Computed values

bromine-terminated silicon (100) in the 2×1 reconstruction (one Br at each end of every dimer), one impact of a neutral 25 eV Ar atom, incident along the normal, aimed at a point 0.1 Å from the highest Si atom, on a line that passes 0.77 Å from Br 2.1 Å above the top and 0.10 Å from Si at the top, slab at 0 K, depths below the host's highest atom, negative above it by r²SCAN molecular dynamics (remark: one trajectory, not a mean) => slab kinetic energy at 39.3 fs 13.77 eV, slab kinetic energy at 50.3 fs 14.77 eV, slab kinetic energy at 67 fs 16.95 eV, slab kinetic energy at 81.9 fs 15.70 eV, slab kinetic energy at 95.2 fs 13.09 eV, slab kinetic energy at 108.8 fs 10.79 eV
clean (111) surface of platinum, one impact of a neutral 14.3 eV Xe atom, incident at 45° from the normal, on a line that passes 0.70 Å from Pt at the top and 1.57 Å from Pt at the top, slab at 0 K, depths below the host's highest atom, negative above it by r²SCAN molecular dynamics (remark: one trajectory, not a mean) => slab kinetic energy at 90.5 fs 1.35 eV, slab kinetic energy at 94.6 fs 2.58 eV, slab kinetic energy at 141.6 fs 4.21 eV, slab kinetic energy at 187.1 fs 3.34 eV, slab kinetic energy at 209.8 fs 3.42 eV, slab kinetic energy at 255.5 fs 2.35 eV
bare W(100), one impact of a neutral 15 eV He atom, incident along the normal, on a line that passes 1.45 Å from W at the top and 1.35 Å from W 1.5 Å below the top, slab at 0 K, depths below the host's highest atom, negative above it by r²SCAN molecular dynamics (remark: one trajectory, not a mean) => slab kinetic energy at 0.5 fs 0.00 eV, slab kinetic energy at 2.9 fs 0.00 eV, slab kinetic energy at 5.3 fs 0.00 eV, slab kinetic energy at 7.8 fs 0.00 eV, slab kinetic energy at 10.4 fs 0.01 eV, slab kinetic energy at 13.2 fs 0.03 eV
graphite(0001), one impact of a neutral 42 eV Ar atom, incident along the normal, aimed at a point 0.1 Å from the highest C atom, on a line that passes 0.10 Å from C at the top and 1.36 Å from C at the top, slab at 0 K, depths below the host's highest atom, negative above it by r²SCAN molecular dynamics (remark: one trajectory, not a mean) => slab kinetic energy at 0.9 fs 0.00 eV, slab kinetic energy at 5.5 fs 0.00 eV, slab kinetic energy at 10.1 fs 0.04 eV, slab kinetic energy at 15 fs 0.96 eV, slab kinetic energy at 19.8 fs 7.65 eV, slab kinetic energy at 22.3 fs 14.43 eV